Computed values

Within PBE, Mo2SSe2Te (P3m1, No. 156) (P3m1-ordered, unlike-pair fraction 27%) (remark: doubtful: it includes the strain energy of another functional's geometry) is found to have an enthalpy of formation of -0.5 eV atom⁻¹.
Within PET-OMAD-S+D3(BJ) (machine-learned potential), Mg2O3Zn (P-3m1, No. 164) ((0001) biaxial strain, ε = +2.4%) is found to have a strain energy per atom of 12.74 meV per atom and an average in-plane stress (tensile positive) of 8.693 GPa.